According to ωB97M-V//r2SCAN+rVV10, the reaction O-H* + Y(MeCp)3 → O-Y(MeCp)2* + MeCpH (Y(MeCp)3 = tris(methylcyclopentadienyl)yttrium) at a full inhibitor layer of butanethiol (bound by BuSH + OH* → C4H9S* + H2O; 3.3 per nm²), less one molecule per cell, on amorphous HfO2 with 6.7 OH per nm² (1.19 nm² cell) (remark: not checked against measurements; one patch of a glass that a learned potential made; the separated products may be too high) has a reaction energy (from the separated reactants to the separated products) of -0.38 eV.